Simulation summary

CdHg3Te4 (space group P-4m2) was studied in hybrid DFT (HSE06), where its theoretical maximum bandgap in the neighbourhood of the Fermi energy equals 0.271 eV and its theoretical occupied-unoccupied gap equals 0.271 eV.

A neutral selenium-on-tellurium antisite defect (site 2 of 3) in Ga4Se3Te3 (space group Cm, No. 8) (30-atom simulation cell) was studied in DFT (r2SCAN), where its theoretical maximum bandgap in the neighbourhood of the Fermi energy equals 1.079 eV and its theoretical occupied-unoccupied gap equals 1.079 eV.